Calculations on YAgOS [R-3m] with r2SCAN yield an E_form of -2.20 eV/atom.
With r2SCAN, we obtain for RuY3Zn2 [P4/mmm, #123] an E_form of -0.41 eV/atom.
With PBEsol, we obtain for Ag2KPTe4 [I-42m, #121] an E_form of -0.13 eV/atom.
With PBEsol, we obtain for ClO2PbY [I4mm, #107] an E_form of -2.36 eV/atom.
With rVV10, we obtain for Y2In2Se5S [Cm] an E_form of -1.19 eV/atom.
With HSE06, we obtain for B3Ta [C2/m, #12] an E_form of -0.48 eV/atom.
Calculations on Ni2Pt3Ru [P3m1, #156] with LAK (remark: doubtful: it includes the strain energy of another functional's geometry) yield an E_form of 0.01 eV/atom.
Calculations on MgP4 [P21/c] with PBEsol yield an E_form of -0.33 eV/atom.
With MACE-MPA-0 (machine-learned potential), we obtain for Cu2TlGaS4 [I-4] an E_form of -0.41 eV/atom.
Calculations on In2Mg6Ru [P-62m, #189] with HSE06 (remark: doubtful: it includes the strain energy of another functional's geometry) yield an E_form of -0.10 eV/atom.
With PET-MAD-S 1.6 (machine-learned potential), we obtain for AgCaF6Sc [P3, #143] an E_form of -3.56 eV/atom.
Calculations on LiSe8 [C2/m, #12] with rVV10 yield an E_form of -0.08 eV/atom.
With SevenNet-l3i5 (machine-learned potential), we obtain for Ge2IrRu [Pmc21, #26] an E_form of -0.31 eV/atom.
Calculations on Cs2H4Sr [I4/mmm, #139] with r2SCAN yield an E_form of -0.42 eV/atom.
Calculations on PtRhVW [Pmmm, #47] with HSE06 yield an E_form of -0.44 eV/atom.
Calculations on As3BiIn4 [P-43m, #215] with LAK yield an E_form of -0.34 eV/atom.